{"formula": "SrYAuSTe2", "sg": "Cmcm", "xc": "HSE", "calculated lowest direct bandgap [eV]": 1.503}
{"formula": "H4SnP2F2", "sg": "C2/m", "xc": "HSE06+D3(BJ)", "calculated lowest direct bandgap [eV]": 2.380}
{"formula": "ScIn2AlN4", "sg": "C2/m", "xc": "PBE0-1/3", "calculated lowest direct bandgap [eV]": 4.462}
{"formula": "LuAuSTe", "sg": "R-3m", "xc": "HISS", "calculated lowest direct bandgap [eV]": 0.884}
{"formula": "B5N3PAs", "sg": "Imm2", "xc": "vdW-DF-cx", "calculated lowest direct bandgap [eV]": 0.489}
{"formula": "Sc2InAl2N5", "sg": "C2/m", "case": "ε_biax = +2% in the (001) plane, all other strains zero", "xc": "LDA", "calculated lowest direct bandgap [eV]": 1.895}
{"formula": "cubic spinel Zn2GeO4", "sg": "Fd-3m", "xc": "RS-DDH", "calculated lowest direct bandgap [eV]": 4.097, "lab value": "Zn2GeO4 (R-3): band gap = 4.68 eV"}
{"formula": "Tl2PdHgCl6", "sg": "C2/m", "case": "+4.5% shear strain between [001] and [010]", "xc": "TASK", "calculated lowest direct bandgap [eV]": 1.900}